crystal & space group & theory & result \\
\hline
YHf2Cu6 & P6/mmm & r2SCAN & CIE 1976 lightness 84; color coordinate a* 0.00; color parameter b* 16; chroma in the CIE L*a*b* colour space 16 \\
Sr2Au3In & #69 & r2SCAN & electric field gradient (EFG) Vzz at indium nuclei 21.1 ×10²¹ V/m²; asymmetry parameter η of the In EFG tensor 0.12; magnitude of e²qQ/h at the In site 393 MHz; maximum indium nuclear quadrupole resonance (NQR) frequency 65.5 MHz \\
Ta3Mo & #129 & r2SCAN & ε′(633 nm) 1.5; ε″(633 nm) 19 \\
KLiSn2Cl6 & #1 & r²SCAN+rVV10 & hull distance 51 meV atom⁻¹; cohesive energy of the solid 3.32 eV atom⁻¹; ρ 2.88 g/cm^3; SOC-corrected formation energy -1.580 eV atom⁻¹ \\
Na2MnF4 & Pbam & r²SCAN+U & number of electrons in occupied 3d states per Mn atom 5.2; occupied Mn 3d band center relative to the valence band maximum -1.93 eV; number of electrons in occupied 2p states per F atom 5.8; occupied F 2p band center relative to the valence band maximum -4.22 eV \\
C6H12CuN6O10 & #2 & r²SCAN+rVV10 & net spin moment 0.0 Bohr magnetons per atom \\
Ag4BrF3 & Cmmm & r2SCAN & average Bader volume of Ag 18.2 Å^3; average Bader volume of Br 24.3 Å^3; average Bader volume of F 12.5 Å^3 \\
Li3Hg & #225 & r2SCAN & wavelength of the reflectance dip 400 nm; minimum reflectance of the dip 36 % \\